Task: estimate the r²SCAN+rVV10 result for CaCuN (P4/mmm).
Answer: heat of formation -0.6 eV per atom

Task: estimate the r²SCAN result for Ba2CrOsO6 (P-6m2).
Answer: heat of formation -2.4 eV per atom

Q: What does r²SCAN+rVV10 give for AlSeCl7 (P1)?
A: The heat of formation is -1.1 eV per atom.

Task: estimate the r²SCAN result for TlBiOF2 (P4/nmm).
Answer: heat of formation -1.9 eV per atom